Q: What does ωB97M(2)//PBE0-D3(BJ) give for the gas-phase reaction InMe3(OH2) → InMe3 + H2O (remark: this method missed its lab check)?
A: The bond dissociation enthalpy at 298 K is 37.9 kJ/mol.

Task: estimate the r²SCAN result for Liᵢ migration in silicon (Si) (path: the lowest for long-range travel, charge +1) (remark: this method missed its lab check).
Answer: lowest principal value of the saddle's elastic dipole less the ground state's orientation average (positive if it expands the crystal) -0.7 eV, middle principal value of the saddle's elastic dipole less the ground state's orientation average (positive if it expands the crystal) 2.9 eV and highest principal value of the saddle's elastic dipole less the ground state's orientation average (positive if it expands the crystal) 2.9 eV

Q: What does ωB97M-V/C-PCM//B3LYP-D4 give for the cleavage of the Nb–O bond by aqueous HF₂⁻ in the NbO(OH)₂-ONbO(OH)₂ cluster model of Nb₂O₅ (3 added explicit waters, c(etchant) = 1 mol/L, via initial addition of the new group to the metal) (remark: this method missed its lab check; the change with temperature is unreliable; the metal has fewer neighbors than in many solids, so may react far more easily than its film; the metal may hold too few waters; ωB97M-V's barriers on metals are below measured ones; forms with a further bridge, which can be much lower, were left out)?
A: The log10 of the Eyring rate per bond in s⁻¹ (80 °C, 1 mol/L of etchant) is 3.0.

Task: estimate the transition-state theory on r2SCAN+rVV10 result for the reaction Si-C + HF → Si-F + H-C of one molecule with one Si-C bond in non-crystalline SiCN hydrogenated to 21 at.% H (cell formula Si₄₆N₃₂C₂₆H₂₈) (single typical site, bond length 1.88 Å, first shell of target Si: 4 C, of leaving C: 1 H and 3 Si, angles to the bond at C: 92°, 113°, 137°) (remark: not checked against measurements; the glass is a bond-switching model; this glass's gap and easiest reactions may be those of defects; the highest of 2 saddles; no tunnelling or back reaction).
Answer: log10 of the rate constant in s⁻¹ (once the molecule is beside the bond, 400 °C) 5.4, log10 of the rate per bond in s⁻¹ (in equilibrium with the gas at 1 bar, 400 °C) -0.7, log10 of the rate constant in s⁻¹ (once the molecule is beside the bond, 900 °C) 8.3 and log10 of the rate per bond in s⁻¹ (in equilibrium with the gas at 1 bar, 900 °C) 2.0

Task: estimate the harmonic transition-state theory on r2SCAN+rVV10//rev-vdW-DF2 result for the step MoOCl₄* + H* → MoOCl₃* + HCl* on Mo₃Si(110) with Si termination (remark: the same calculation in rev-vdW-DF2 missed its lab check on barriers; the saddle is only one stage's, and another may be higher; DFT didn't follow the whole path).
Answer: log10 of the forward rate constant in s⁻¹ (200 °C, per site at unit coverages) 3.1, log10 of the forward rate constant in s⁻¹ (300 °C, per site at unit coverages) 5.1, log10 of the forward rate constant in s⁻¹ (400 °C, per site at unit coverages) 6.5 and log10 of the backward rate constant in s⁻¹ (300 °C, per site at unit coverages) 7.7

Q: What does HSE06 on r2SCAN+rVV10 geometries give for a free-standing (001) film of 4 cation layers cut from monoclinic (P21/c) HfO2 (with 2 H2O taken up on each face per 26 Å² cell) (remark: not checked against measurements; sensitive to the arrangement of H)?
A: The magnitude of the difference between its faces' vacuum levels is 0.01 eV and the change in ionisation energy from the bare film (from the bulk band edge, mean of both faces) is -1.53 eV.

Q: What does PBE0-D3(BJ)//ωB97X-D3(BJ) give for the electron-impact fragmentation of BrF₂ gas into the cation BrF⁺ and the atomic anion F⁻ (remark: not checked against measurements)?
A: The thermochemical threshold energy at 0 K is 9.78 eV.

Task: estimate the ωB97M-V//ωB97X-D3(BJ) result for the gas-phase silylation Ti(N(CH3)2)2Cl2 + SiH4 → Ti(N(CH3)2)(SiH3)Cl2 + HN(CH3)2.
Answer: Eckart tunneling factor at the highest transition state (100 °C) 4.1, Eckart tunneling factor at the highest transition state (200 °C) 2.3, Eckart tunneling factor at the highest transition state (300 °C) 1.7 and Eckart tunneling factor at the highest transition state (400 °C) 1.5

Task: estimate the HSE06 on r2SCAN+rVV10 geometries result for zinc blende AlN with Ga on 50% of the cation sites (stress-free, one quasi-random Al24Ga24N48 cell) (remark: not checked against measurements).
Answer: highest filled level relative to the wurtzite phase's (aligned at the anions) -0.05 eV and lowest empty level relative to the wurtzite phase's (aligned at the anions) -0.20 eV

Q: What does r2SCAN+rVV10 give for the reaction [C2H3O2]* + HfCp2Cl2 → Cl* + [C2H3O2]Hf(C5H5)2Cl (HfCp2Cl2 = dichlorobis(cyclopentadienyl)hafnium) at a full inhibitor layer of acetic acid (bound by AcOH + NH2* → C2H3O2* + NH3; 4.3 per nm²), less one molecule per cell, on a-Si₃N₄ slab terminated by NH₂ (4.3 nm⁻²) and NH (4.3 nm⁻²) (surface cell area 1.16 nm²) (remark: one patch of a glass that a learned potential made; the slab has a lower form)?
A: The Bader charge of the reacting Si atom at the transition state is 3.07 e, the Bader charge of the reacting O atom at the transition state is -1.30 e, the Bader charge of the reacting Hf atom at the transition state is 2.26 e and the Bader charge of the reacting Cl atom at the transition state is -0.70 e.

Q: What does rev-vdW-DF2//r2SCAN+rVV10 give for MoO2Cl2 adsorbed on a full inhibitor layer of dichlorodimethylsilane (bound by SiMe2Cl2 + H* → SiC2H6Cl* + HCl; 3.6 per nm²), less one molecule per cell, on amorphous Al₂O₃ surface with an OH density of 7.2 nm⁻² (surface cell area 1.11 nm²) (remark: not checked against measurements; one patch of a glass that a learned potential made; the slab has a lower form)?
A: The molecular adsorption energy (negative if bound) is -0.54 eV.

Q: What does HSE06 on r2SCAN+rVV10 geometries give for Pca2₁ HfO₂ with 6.25% Ti on the cation sites ((111) film under 0% biaxial strain, one quasirandom Hf₃₀Ti₂O₆₄ supercell, lowest of the unconstrained polarization-reversal paths found, 32 f.u. reversed) (remark: not checked against measurements)?
A: The switching barrier is 50.1 meV per formula unit.